DFT results

crystal, space group, functional, ΔH_f [eV/atom]
cubic HfCu₃NaS₄, P-43m, DFT (r2SCAN), -0.91
monoclinic WCoO₂F₄, Cm, DFT-PBE, -2.20
monoclinic TcNiCa₂O₆, P2₁/c, r2SCAN+U, -2.32
monoclinic Au₂PtCl₄, C2/m, r2SCAN+D4, -0.42
KAgPtF6, P3m1, DFT (r2SCAN), -1.90
CsMgScSe3, Cmcm, r2SCAN+rVV10, -1.72
CuVO3, C2/m, DFT (r2SCAN), -1.85
tetragonal Ga₂Ru₂Y, I4/mmm, DFT (r2SCAN), -0.45
tetragonal Cd₂Li₃CsTe₄, I-4m2, DFT (r2SCAN), -1.00
monoclinic SbAsO₃, P2₁/c, DFT (r2SCAN), -1.35
monoclinic VCa₃LiO₅, C2, r2SCAN+U, -2.88
monoclinic Fe₂Ge₂O₇, C2/m, hybrid DFT (HSE06), -1.69